Simulation summary

An In atom (bonded to 5 O and 1 H; to 5 O without the defect; 1.93 Å from the defect) at an O vacancy holding two H (charge 0; as one H on metal and a hydroxyl; the missing O was bonded to 3 In; nearest metals In at 2.0 Å, In at 2.1 Å, In at 2.3 Å, Zn at 3.0 Å and Zn at 3.2 Å) in InGaZnO4 with an amorphous structure was studied in r²SCAN (remark: not checked against measurements; a learned potential made the glass; it may ionize in a larger cell; includes a lasting rearrangement of the glass; with the core hole its sign may differ), where its initial-state chemical shift of the In 1s binding energy from its mean in the defect-free film equals 0.05 eV and its In 1s binding energy shift without final-state effects, relative to the same atom in the absence of the defect equals 0.58 eV.